TlIBrF (space group P21/m) was studied in rev-vdW-DF2, where its net magnetic moment μ equals 0.00 Bohr magnetons per atom.